DFT results

alpha-V2O5 (space group Pmmn), Sb substituting for V, 1 in 8 | LDA (remark: doubtful: it includes the strain energy of another functional's geometry) | substitutional energy: 5.5 eV
Ge6Mo2Ti (space group C222, no. 21), neutral Ti on the Ge site (next to 5 Ge, 2 Mo and 3 Ti), 36-atom simulation cell, with respect to the elemental phases | LDA (remark: doubtful: it includes the strain energy of another functional's geometry) | ΔEf: -0.2 eV
pyrite-type O2Pb (space group Pa-3, no. 205), Ge replacing Pb, 12.5% Ge substitution | MS0 | calculated E_LUMO − E_HOMO: 0.027 eV
CdPb2STe2(11-20) slab (space group P-3m1, no. 164), 6.5 Å thin film | PBEsol | IP: 4.6 eV
AlAsGaSb(100) slab (space group Pmm2, no. 25), 10.5 Å thin film | r²SCAN+D3(BJ)-ATM | IP: 4.9 eV
Pb5S3Se2 (space group Fmmm, no. 69), As replacing S (site 1 of 2), site fraction 1/9 | HSE06 | calculated E_LUMO − E_HOMO: 0.000 eV
Bi2SSb2Te5 (space group P2/m, no. 10) | r²SCAN+D3(BJ) | mean separation ⟨d⟩ between antimony and its 6 closest neighbors: 3.012 Å
La2ZnVO6 (space group R-3), neutral V-on-La antisite, 30-atom cell | r2SCAN | net μ_spin per cell: 5 Bohr magnetons | maximum local spin moment: 1.774 Bohr magnetons
Nb8In (space group I4/mmm), (110) surface, 20.8 Å film | HSE06 (remark: doubtful: it includes the strain energy of another functional's geometry) | surface energy per unit area: 2.7 J/m2
Fe4HfMo (space group F-43m, no. 216), neutral Mo vacancy, supercell size: 24 atoms | PBEsol+DMFT | long-time d-shell moment in the paramagnet (maximum over sites): 0.795 Bohr magnetons | largest instantaneous d-shell moment m_inst: 1.945 Bohr magnetons
Ti2W3, (0001) film, thickness ≈ 9 Å, indexed as {111} in the underlying cubic cell | r2SCAN | density of states within about 0.2 eV of the Fermi energy: 1.224 states/eV per atom
Nb2Ru5Ti3(101) slab (space group P4/mmm, no. 123), 9.0 Å thin film | r2SCAN | density of states within about 0.2 eV of the Fermi energy: 0.661 states/eV per atom
NaYSSe (space group R3m), (11-20) surface, 8.0 Å film | PBEsol | IP: 5.0 eV
AlCu4In3O8 (space group C2/m, no. 12), neutral In vacancy (site 1 of 2), 32-atom simulation cell, with respect to the elemental phases | r²SCAN+D4 (remark: doubtful: it includes the strain energy of another functional's geometry) | ΔEf: 5.8 eV
AlB4Mn3 (space group Pmmm, no. 47), neutral Al vacancy, supercell size: 32 atoms | PBEsol | maximum host-atom displacement: 0.085 Å
TaNb2MoAs4 (space group P1) | r²SCAN+SOC | density of states within about 0.4 eV of the Fermi energy: 0.381 states/eV per atom
SbSc3Se2 (space group C2/c, no. 15), S replacing Se (site 1 of 2), site fraction 1/12 | r²SCAN+SOC | density of states within about 0.4 eV of the Fermi energy: 0.510 states/eV per atom
HgMg2S3 (space group Fdd2, no. 43) | MACE-MPA-0 (machine-learned potential) | E_f: -1.0 eV per atom
Sr3Au2In7 (space group C2/m), (100) surface, 10.0 Å film | HSE06 | E_vac − EF: 3.4 eV
hexagonal YH3O3 (space group P63/m), (0001) surface, 3.5 Å film | r2SCAN | IP: 6.2 eV
Sc5SbTe5 (space group P-1) | PBEsol | density of states within about 0.4 eV of the Fermi energy: 0.414 states/eV per atom
Mo3Se6Te2W (space group Pmm2, no. 25) | HSE06+D3(BJ) | calculated largest energy gap near the Fermi level: 1.102 eV | calculated E_LUMO − E_HOMO: 1.102 eV
Al2LaPt3(110) slab (space group Cmcm, no. 63), 6.3 Å thin film | HSE06 | density of states within about 0.2 eV of the Fermi energy: 0.493 states/eV per atom
L10 AuCu, Pt replacing Au, site fraction 1/16 | r²SCAN+SOC | density of states within about 0.4 eV of the Fermi energy: 0.271 states/eV per atom
Sc2BiSbTe6, Br substituting for Te (site 1 of 6) in a sheet, 1 in 12 | LDA (remark: doubtful) | E_vac − EF: 4.7 eV
MgV4S8 (space group F-43m), Te substituting for S (4-fold site), 1 in 32 | MACE-MPA-0+D3(BJ) (machine-learned potential) | substitutional energy: 1.1 eV
CoNi3Rh12 (space group P4/mmm, no. 123), Ir replacing Rh (site 1 of 5), 4.17% Ir substitution | r2SCAN | lattice parameter a: 3.754 Å | unit cell dimension c: 14.96 Å | mean dopant–neighbour distance over the 12 closest atoms: 2.649 Å | atomic volume change ΔΩ/Ω0: 0.201 %
C2OTi4(001) slab (space group C2/m, no. 12), 13.9 Å thin film | PBEsol | density of states within about 0.2 eV of the Fermi energy: 0.573 states/eV per atom
CsTiSeS2 (space group P-1), (100) surface, 10.8 Å film | HSE06 | calculated electronic band gap: 1.9 eV
L12 Pt3Sn (space group Pm-3m, no. 221), Li replacing Sn, site fraction 1/8 | HSEsol | density of states within about 0.4 eV of the Fermi energy: 0.353 states/eV per atom
InLa2Pt2 (space group P4/mbm, no. 127) | r²SCAN-L | density of states within about 0.4 eV of the Fermi energy: 0.642 states/eV per atom
C7Ge3HfSi3 (space group Cm, no. 8) | HSE06 | calculated electronic band gap: 2.3 eV